Nb₅VCoCu (Pmm2)
functional: DFT-PBEsol
remark: without LO-TO splitting
ω_max(Γ): 302 cm⁻¹

Ti₃Co₃GeSi₂ (P6̄), -1.5% [0001] uniaxial strain
functional: DFT-r2SCAN
cell volume per atom: 12.9 Å^3/atom

Hf₂VSe₄Te₂ (C2/m)
functional: r²SCAN+D3(BJ)
density ρ: 7.157 g/cm^3
average nearest-neighbor distance: 2.627 Å
length of lattice vector a: 14.68 Å
lattice constant b: 3.671 Å
unit-cell edge length c: 8.885 Å
conventional unit-cell parameter β: 108.4 deg

Co₈Ni (I4/mmm)
functional: DFT-r2SCAN
density of states within about 0.2 eV of the Fermi energy: 0.763 states/eV per atom
spin polarisation near the Fermi level: -67.99 %
arithmetic mean of the Voigt and Reuss shear moduli: 102.5 GPa
Young's modulus E in the Hill approximation: 263.7 GPa
second-order elastic constant C11: 378.7 GPa
second-order elastic constant C12: 62.35 GPa

KPtO₆I (P312)
functional: MACE-MPA-0 (machine-learned potential)
remark: without LO-TO splitting
ω_max(Γ): 586 cm⁻¹

Mg₂GeTe₄ (I4̄2m)
functional: DFT-HSE06
second-order elastic constant C33: 28.99 GPa
second-order elastic constant C44: 16.31 GPa
VRH Poisson's ratio: 0.310
longitudinal sound velocity vl (polycrystalline): 2.925 km/s
isotropic aggregate VS: 1.536 km/s
Debye characteristic temperature from elastic data: 156.0 K

TiSn₃S₇Se (R3m), +2% [0001] uniaxial strain
functional: DFT-HSE06
average transverse strain: -0.404 %

RbMgCrCl6 (P312), spins alternating (10-11) planes
functional: DFT-r2SCAN
maximum local spin moment: 2.946 Bohr magnetons
total energy with respect to the ferromagnetically initialized calculation: 0.21 meV per Cr atom

Ge₄Si₇C (P3m1), at the lattice parameters of Sn₄Si₇C
functional: DFT-PBEsol
computed band gap: 0.00 eV

CH4N2Se (P21212)
functional: HSE06+D3
computed band gap: 3.96 eV

TiZrW2C4 (P2/m)
functional: DFT-PBEsol
density of states within about 0.2 eV of the Fermi energy: 0.298 states/eV per atom
arithmetic mean of the Voigt and Reuss shear moduli: 218.3 GPa
Young's modulus E in the Hill approximation: 533.0 GPa
VRH Poisson's ratio: 0.221
longitudinal sound velocity vl (polycrystalline): 7.514 km/s
isotropic aggregate VS: 4.497 km/s

PuSi₃ (Pm3̄m)
functional: DFT-PBEsol
remark: not the ground state
average vF: 2.077 10⁵ m/s
spin polarisation near the Fermi level: 53.17 %
arithmetic mean of the Voigt and Reuss shear moduli: 89.13 GPa
Young's modulus E in the Hill approximation: 210.9 GPa
second-order elastic constant C11: 222.6 GPa
second-order elastic constant C12: 55.27 GPa